Computed values

[r²SCAN ΔSCF on r²SCAN+rVV10 geometries] adsorbate-free Mo(110), surface Mo atom (bonded to 10 Mo, and to Ni and C of the adsorbate; 0.1 Å above the adsorbate-free surface's top heavy atom) beside reacted NiCp2 (split into C10H9Ni (on Mo) and H (on Mo)), coverage 0.89 per nm² (remark: its lab check passed, but had no case like this; other products may be lower): Mo 3d5/2 binding energy (referenced to the Fermi level, calibrated to one measured line) = 227.85 eV, Mo 3d5/2 CLS relative to the substrate component = -0.05 eV, Mo 3d5/2 initial-state shift vs. the substrate line = 0.05 eV, core-hole screening contribution to the Mo 3d5/2 BE shift relative to the substrate signal = -0.10 eV